Calculated properties

## Ag (Fm-3m)
LDA results
density of electronic states g(E) within roughly 0.2 eV on either side of the Fermi level: 0.271 states/eV per atom
average band velocity magnitude at EF: 13.98 10⁵ m/s

## Au3Ag2Cu2Sn2 (P3m1)
PBE results
density of electronic states g(E) within roughly 0.2 eV on either side of the Fermi level: 0.260 states/eV per atom

## NbMoN2 (P-3m1), +2.4% biaxial strain in the (10-10) plane
PBE results
density of electronic states g(E) within roughly 0.2 eV on either side of the Fermi level: 0.442 states/eV per atom
average band velocity magnitude at EF: 5.377 10⁵ m/s
E(ε) − E(0): 24.77 meV atom⁻¹
average in-plane stress (tensile positive): 15.09 GPa

## Au3Ge (Fm-3m), at 15 GPa
PBEsol results
density of electronic states g(E) within roughly 0.2 eV on either side of the Fermi level: 0.167 states/eV per atom
average band velocity magnitude at EF: 12.45 10⁵ m/s

## ordered PdGe0.25Si0.75 (#6), on the lattice of Ni4GeSi3
LDA results
density of electronic states g(E) within roughly 0.2 eV on either side of the Fermi level: 0.204 states/eV per atom

## Ti2PdCoSi4 (Pm)
MS2 results
density of electronic states g(E) within roughly 0.2 eV on either side of the Fermi level: 0.344 states/eV per atom

## Al (#141)
LDA results
density of electronic states g(E) within roughly 0.2 eV on either side of the Fermi level: 0.484 states/eV per atom
average band velocity magnitude at EF: 14.19 10⁵ m/s

## Co3Cu3Sb2 (P-4m2)
PBE results
density of electronic states g(E) within roughly 0.2 eV on either side of the Fermi level: 0.917 states/eV per atom
electron spin polarization in an energy window around EF: -44.88 %
largest local spin magnetic moment μ_spin: 1.076 μB

## diamond-cubic Ge (#227)
vdW-DF2 results
density of electronic states g(E) within roughly 0.2 eV on either side of the Fermi level: 0.094 states/eV per atom
Voigt–Reuss–Hill shear modulus: 35.70 GPa
aggregate Young's modulus Y (VRH): 84.80 GPa
stiffness matrix element C44: 44.67 GPa
polycrystalline transverse sound velocity: 2.830 km s⁻¹
Debye temperature ΘD from the average sound velocity: 309.4 K
lab value: shear modulus 53 GPa, Young's modulus 132 GPa, C44 66.7 GPa (diamond, 298 K), transverse speed of sound 3.26 km/s, Debye temperature 374 K (diamond, 300 K)

## HfZr2CN2 (#107), +2.4% biaxial strain in the (001) plane
r2SCAN results
density of electronic states g(E) within roughly 0.2 eV on either side of the Fermi level: 0.272 states/eV per atom

## CuAl3 intermetallic (#65)
r2SCAN results
density of electronic states g(E) within roughly 0.2 eV on either side of the Fermi level: 0.336 states/eV per atom
average band velocity magnitude at EF: 10.59 10⁵ m/s

## ordered Sn0.125Si0.875 (#156)
WC results
density of electronic states g(E) within roughly 0.2 eV on either side of the Fermi level: 0.074 states/eV per atom

## hcp Pd
revPBE results
density of electronic states g(E) within roughly 0.2 eV on either side of the Fermi level: 2.274 states/eV per atom
average band velocity magnitude at EF: 2.521 10⁵ m/s

## hafnium zirconium niobium nitride HfZrNb2N4 (#25)
PW91 results
density of electronic states g(E) within roughly 0.2 eV on either side of the Fermi level: 0.439 states/eV per atom

## copper tin oxide CuSnO2 (#99)
r2SCAN results
density of electronic states g(E) within roughly 0.2 eV on either side of the Fermi level: 0.392 states/eV per atom
average band velocity magnitude at EF: 3.689 10⁵ m/s

## lutetium lanthanum telluride LuLaTe6 (#38)
revTPSS results
density of electronic states g(E) within roughly 0.2 eV on either side of the Fermi level: 0.232 states/eV per atom

## barium lead hydride BaPbH4 (#187)
LAK results
density of electronic states g(E) within roughly 0.2 eV on either side of the Fermi level: 0.037 states/eV per atom

## vanadium tin sulfide VSn2S6 (#164)
PBE+D3(BJ) results
density of electronic states g(E) within roughly 0.2 eV on either side of the Fermi level: 0.290 states/eV per atom
electron spin polarization in an energy window around EF: 85.69 %
largest local spin magnetic moment μ_spin: 1.177 μB

## VOS (#31)
PBEsol results
density of electronic states g(E) within roughly 0.2 eV on either side of the Fermi level: 0.535 states/eV per atom
electron spin polarization in an energy window around EF: 25.41 %
largest local spin magnetic moment μ_spin: 0.741 μB

## molybdenum chromium telluride MoCrTe4 (#187), +2.25% shear strain between [11-20] and [1-100]
vdW-DF-cx results
density of electronic states g(E) within roughly 0.2 eV on either side of the Fermi level: 0.378 states/eV per atom
electron spin polarization in an energy window around EF: 77.74 %
largest local spin magnetic moment μ_spin: 2.382 μB

## SrCaMn2Bi4 (P4mm), +2.4% uniaxial strain along [100]
PBEsol results
remark: not the ground state; doubtful
density of electronic states g(E) within roughly 0.2 eV on either side of the Fermi level: 0.693 states/eV per atom

## hafnium niobium nitride HfNbN2 (#123)
LDA (VWN) results
density of electronic states g(E) within roughly 0.2 eV on either side of the Fermi level: 0.417 states/eV per atom
average band velocity magnitude at EF: 8.849 10⁵ m/s

## CoNi4Cu5 intermetallic (#187)
AM05 results
density of electronic states g(E) within roughly 0.2 eV on either side of the Fermi level: 0.939 states/eV per atom
electron spin polarization in an energy window around EF: -25.17 %
largest local spin magnetic moment μ_spin: 1.564 μB

## InGaNSb (#26), +2% uniaxial strain along [001], other dimensions held
MS2 results
density of electronic states g(E) within roughly 0.2 eV on either side of the Fermi level: 0.121 states/eV per atom